formula; symmetry; method; remark; average vF [10⁵ m/s]
Bi2HgPb; P3m1, #156; LDA (VWN); doubtful; 4.162
TiVSi2; Cmmm; RPBE; doubtful; 3.310
Fe3Mn; P4/mmm, #123; DFT (PBE); doubtful; 2.461
ClCuSbSc; R3m, #160; r2SCAN+D3(BJ)-ATM; -; 6.784
Sn2Sr; P6/mmm, #191; DFT (PBEsol); doubtful; 6.900
AuInSe2; P3m1, #156; DFT (PBEsol); doubtful; 3.375
PdIn3; Immm; r2SCAN+rVV10; doubtful; 10.31
RuCoAl2; Fm-3m; DFT (PBE); -; 4.780